First-principles data

crystal & symmetry & method & resistivity at 300 K of a square wire 8 nm wide [μΩ cm] \\
\hline
tetragonal LaCd2Al2 & I4/mmm & DFT-PBEsol & 42.9 \\
tetragonal Li2CuSn2 & I41/amd & DFT-PBEsol & 28.2 \\